Computed values

LAK on r²SCAN geometries predicts that an O atom (bonded to 2 Ga and 1 Zn; 3.94 Å from the defect) at interstitial H (charge +1; as a hydroxyl; nearest metals Zn at 2.2 Å, Ga at 2.3 Å, Zn at 2.4 Å, Zn at 2.6 Å and Ga at 2.6 Å) in a-Ga-Zn-O (cation ratio Ga:Zn = 1:1) (remark: such values missed their lab check; a learned potential made the glass) has an electric quadrupole coupling constant C_Q of the O-17 nucleus of 4.22 MHz.
HSE06 on r²SCAN geometries gives an O atom (bonded to 3 Ga at 1.87 to 2.03 Å) in amorphous In-Ga-Zn oxide (In:Ga:Zn = 1:4:1) (defect-free, quenched sample 4) (remark: such values missed their lab check; a learned potential made the glass) an electric quadrupole coupling constant C_Q of the O-17 nucleus of 5.79 MHz.
LAK on r²SCAN geometries predicts that an O atom (bonded to 1 In, 1 Ga and 2 Zn; 3.65 Å from the defect) at interstitial H (charge +1; as a hydroxyl; nearest metals Zn at 2.4 Å, In at 2.5 Å, In at 2.6 Å, In at 2.7 Å and In at 3.0 Å) in amorphous InGaZnO_x (In/Ga/Zn molar ratio 5/1/6) (remark: such values missed their lab check; a learned potential made the glass; the structure isn't a minimum in HSE06) has an electric quadrupole coupling constant C_Q of the O-17 nucleus of -1.70 MHz.
LAK on r²SCAN geometries predicts that an O atom (bonded to 4 Ga; 2.59 Å from the defect) at an O vacancy (charge +2; the missing O was bonded to 3 Ga; nearest metals Ga at 1.9 Å, Ga at 1.9 Å, Ga at 2.0 Å, Ga at 3.1 Å and Ga at 3.2 Å) in amorphous Ga2O3 (remark: such values missed their lab check; a learned potential made the glass) has an electric quadrupole coupling constant C_Q of the O-17 nucleus of -3.69 MHz.
HSE06 on r²SCAN geometries gives an O atom (bonded to 1 Ga and 2 Zn at 1.80 to 1.96 Å) in amorphous Ga-Zn oxide (Ga:Zn = 2:1) (defect-free, quenched sample 5) (remark: such values missed their lab check; a learned potential made the glass) an electric quadrupole coupling constant C_Q of the O-17 nucleus of 5.07 MHz.
LAK on r²SCAN geometries predicts that an O atom (bonded to 3 Ga; 3.05 Å from the defect) at interstitial H (charge -1; as a hydroxyl; nearest metals Ga at 2.4 Å, Ga at 2.4 Å, Ga at 2.5 Å, In at 2.6 Å and Ga at 3.1 Å) in amorphous In-Ga oxide (In:Ga = 1:2) (remark: such values missed their lab check; a learned potential made the glass; metals trap two of the electrons, and in HSE06 such forms are almost never as stable as charge +1; includes a lasting rearrangement of the glass) has an electric quadrupole coupling constant C_Q of the O-17 nucleus of 5.62 MHz.
DFT (r2SCAN) gives an O atom (bonded to 3 Zn at 1.94 to 1.95 Å) in amorphous In-Ga-Zn oxide (In:Ga:Zn = 1:1:4) (defect-free, quenched sample 6) (remark: such values missed their lab check; a learned potential made the glass; the sign means little, as η is near 1) an electric quadrupole coupling constant C_Q of the O-17 nucleus of 2.10 MHz and a quadrupolar asymmetry parameter η$_Q$ of 0.97.
DFT (r2SCAN) gives an O atom (bonded to 3 In and 1 Ga; 3.16 Å from the defect) at an O vacancy (charge 0; the missing O was bonded to 1 In and 2 Ga; nearest metals Ga at 1.5 Å, Ga at 1.8 Å, In at 2.9 Å, In at 2.9 Å and Zn at 3.2 Å) in amorphous InGaZnO_x (In/Ga/Zn molar ratio 1/2/1) (remark: such values missed their lab check; a learned potential made the glass) an electric quadrupole coupling constant C_Q of the O-17 nucleus of 3.19 MHz and a quadrupolar asymmetry parameter η$_Q$ of 0.88.
LAK on r²SCAN geometries predicts that an O atom (of a hydroxyl; neighbours In at 2.09 Å (which has 5 O), In at 2.12 Å (6 O); H at 0.981 Å; 0.98 Å from the defect) at an O vacancy holding two H (charge +2; as one H on metal and a hydroxyl; the missing O was bonded to 2 In and 2 Ga; nearest metals Ga at 1.9 Å, In at 2.2 Å, In at 2.3 Å, Ga at 3.3 Å and Ga at 3.5 Å) in a-In-Ga-O (cation ratio In:Ga = 2:1) (remark: such values missed their lab check; a learned potential made the glass; the sign means little, as η is near 1) has an electric quadrupole coupling constant C_Q of the O-17 nucleus of -6.10 MHz and a quadrupolar asymmetry parameter η$_Q$ of 0.99.
DFT (r2SCAN) predicts that an O atom (bonded to 3 In at 2.00 to 2.07 Å) in amorphous InGaZnO_x (In/Ga/Zn molar ratio 3/1/1) (undefected host, quenched structure no. 7) (remark: such values missed their lab check; a learned potential made the glass) has an electric quadrupole coupling constant C_Q of the O-17 nucleus of 5.25 MHz and a quadrupolar asymmetry parameter η$_Q$ of 0.47.
LAK on r²SCAN geometries predicts that an O atom (bonded to 1 In and 3 Zn; 3.47 Å from the defect) at an O vacancy (charge +2; the missing O was bonded to 1 In and 3 Zn; nearest metals Zn at 1.8 Å, In at 2.5 Å, Zn at 2.5 Å, Zn at 2.6 Å and In at 3.3 Å) in a-In-Zn-O (cation ratio In:Zn = 1:2) (remark: such values missed their lab check; a learned potential made the glass; includes a lasting rearrangement of the glass) has an electric quadrupole coupling constant C_Q of the O-17 nucleus of -0.86 MHz.
DFT (r2SCAN) gives an O atom (bonded to 3 Ga; 4.00 Å from the defect) at an O vacancy (charge 0; the missing O was bonded to 2 In and 2 Ga; nearest metals Ga at 1.0 Å, Ga at 2.2 Å, In at 2.2 Å, In at 2.8 Å and Ga at 3.2 Å) in a-In-Ga-O (cation ratio In:Ga = 1:5) (remark: such values missed their lab check; a learned potential made the glass) an electric quadrupole coupling constant C_Q of the O-17 nucleus of 6.46 MHz and a quadrupolar asymmetry parameter η$_Q$ of 0.27.
HSE06 on r²SCAN geometries gives an O atom (bonded to 3 In and 1 Zn; 3.95 Å from the defect) at interstitial H (charge -1; as H on metal; nearest metals Zn at 1.8 Å, In at 1.9 Å, Zn at 2.3 Å, Zn at 2.9 Å and In at 3.5 Å) in a-In-Zn-O (cation ratio In:Zn = 2:1) (remark: such values missed their lab check; a learned potential made the glass; usually not the lowest form at this charge) an electric quadrupole coupling constant C_Q of the O-17 nucleus of -2.49 MHz.
DFT (r2SCAN) gives an O atom (bonded to 3 Ga at 1.84 to 1.93 Å) in a-Ga-Zn-O (cation ratio Ga:Zn = 5:1) (undefected host, quenched structure no. 8) (remark: such values missed their lab check; a learned potential made the glass) an electric quadrupole coupling constant C_Q of the O-17 nucleus of 4.77 MHz and a quadrupolar asymmetry parameter η$_Q$ of 0.17.
DFT (r2SCAN) predicts that an O atom (bonded to 1 Ga and 3 Zn; 3.74 Å from the defect) at interstitial H (charge -1; as a hydroxyl; nearest metals Zn at 2.2 Å, Zn at 2.4 Å, Zn at 2.5 Å, Zn at 2.6 Å and Zn at 2.7 Å) in a-Ga-Zn-O (cation ratio Ga:Zn = 1:2) (remark: such values missed their lab check; a learned potential made the glass; metals trap two of the electrons, and in HSE06 such forms are almost never as stable as charge +1; includes a lasting rearrangement of the glass) has an electric quadrupole coupling constant C_Q of the O-17 nucleus of 2.69 MHz and a quadrupolar asymmetry parameter η$_Q$ of 0.29.
LAK on r²SCAN geometries gives an O atom (bonded to 2 In and 1 Zn; 2.54 Å from the defect) at interstitial H (charge -1; as H on metal; nearest metals Zn at 1.6 Å, In at 1.9 Å, Zn at 2.7 Å, Zn at 3.0 Å and Zn at 3.1 Å) in a-In-Zn-O (cation ratio In:Zn = 1:3) (remark: such values missed their lab check; a learned potential made the glass; usually not the lowest form at this charge) an electric quadrupole coupling constant C_Q of the O-17 nucleus of 4.77 MHz.
DFT (r2SCAN) gives an O atom (bonded to 3 In and 1 Ga; 2.72 Å from the defect) at an O vacancy holding two H (charge 0; as two H on metals; the missing O was bonded to 1 In, 1 Ga and 1 Zn; nearest metals Ga at 1.7 Å, Zn at 2.1 Å, In at 2.2 Å, Zn at 3.4 Å and Ga at 3.5 Å) in amorphous InGaZnO_x (In/Ga/Zn molar ratio 2/1/2) (remark: such values missed their lab check; a learned potential made the glass) an electric quadrupole coupling constant C_Q of the O-17 nucleus of 2.59 MHz and a quadrupolar asymmetry parameter η$_Q$ of 0.18.
LAK on r²SCAN geometries predicts that an O atom (bonded to 1 In and 2 Ga; 3.03 Å from the defect) at an O vacancy holding two H (charge +2; as one H on metal and a hydroxyl; the missing O was bonded to 1 In, 1 Ga and 1 Zn; nearest metals Zn at 1.9 Å, Ga at 1.9 Å, In at 2.3 Å, Ga at 3.3 Å and In at 3.7 Å) in amorphous InGaZnO_x (In/Ga/Zn molar ratio 3/2/1) (remark: such values missed their lab check; a learned potential made the glass) has an electric quadrupole coupling constant C_Q of the O-17 nucleus of 4.10 MHz.
HSE06 on r²SCAN geometries gives an O atom (bonded to 3 In and 1 Zn; 3.85 Å from the defect) at an O vacancy with one H 2.1 Å away (charge -1; as H on metal; the missing O was bonded to 2 In and 1 Ga; the metals nearest to the vacant site are Ga at 1.5 Å, In at 1.7 Å, In at 2.3 Å, Ga at 3.8 Å and In at 3.9 Å) in amorphous InGaZnO_x (In/Ga/Zn molar ratio 2/1/1) (remark: such values missed their lab check; a learned potential made the glass; metals trap two of the electrons, and in HSE06 such forms are almost never as stable as charge +1) an electric quadrupole coupling constant C_Q of the O-17 nucleus of -1.90 MHz.
LAK on r²SCAN geometries predicts that an O atom (bonded to 3 Zn; 3.91 Å from the defect) at an O vacancy holding one H (charge -1; as H on metal; the missing O was bonded to 1 Ga and 2 Zn; nearest metals Ga at 1.5 Å, Zn at 1.5 Å, Zn at 1.9 Å, Zn at 3.1 Å and Zn at 3.2 Å) in a-Ga-Zn-O (cation ratio Ga:Zn = 1:5) (remark: such values missed their lab check; a learned potential made the glass; it may ionize in a larger cell; metals trap two of the electrons, and in HSE06 such forms are almost never as stable as charge +1) has an electric quadrupole coupling constant C_Q of the O-17 nucleus of 4.31 MHz.
DFT (r2SCAN) gives an O atom (bonded to 2 Ga and 1 Zn; 3.48 Å from the defect) at an O vacancy (charge +2; the missing O was bonded to 1 In, 1 Ga and 1 Zn; nearest metals Zn at 1.8 Å, In at 2.3 Å, Ga at 2.5 Å, Ga at 3.5 Å and In at 4.0 Å) in low-density amorphous InGaZnO$_4$ (5.24 g/cm³) (remark: such values missed their lab check; a learned potential made the glass; includes a lasting rearrangement of the glass) an electric quadrupole coupling constant C_Q of the O-17 nucleus of 5.31 MHz and a quadrupolar asymmetry parameter η$_Q$ of 0.04.
DFT (r2SCAN) predicts that an O atom (bonded to 2 In and 1 Ga; 3.06 Å from the defect) at interstitial H (charge +1; as a hydroxyl; nearest metals In at 2.5 Å, Ga at 2.7 Å, In at 2.7 Å, In at 2.8 Å and Ga at 2.9 Å) in a-In-Ga-O (cation ratio In:Ga = 1:1) (remark: such values missed their lab check; a learned potential made the glass) has an electric quadrupole coupling constant C_Q of the O-17 nucleus of 4.82 MHz and a quadrupolar asymmetry parameter η$_Q$ of 0.64.
HSE06 on r²SCAN geometries predicts that an O atom (bonded to 4 Zn at 1.96 to 2.04 Å) in a-In-Zn-O (cation ratio In:Zn = 1:1) (undefected host, quenched structure no. 7) (remark: such values missed their lab check; a learned potential made the glass) has an electric quadrupole coupling constant C_Q of the O-17 nucleus of -2.08 MHz.
HSE06 on r²SCAN geometries predicts that an O atom (bonded to 3 In and 1 Ga; 3.02 Å from the defect) at an O vacancy (charge 0; the missing O was bonded to 2 In, 1 Ga and 1 Zn; nearest metals In at 1.4 Å, Ga at 1.7 Å, In at 2.5 Å, Zn at 2.6 Å and In at 3.5 Å) in amorphous InGaZnO_x (In/Ga/Zn molar ratio 10/1/1) (remark: such values missed their lab check; a learned potential made the glass) has an electric quadrupole coupling constant C_Q of the O-17 nucleus of -1.77 MHz.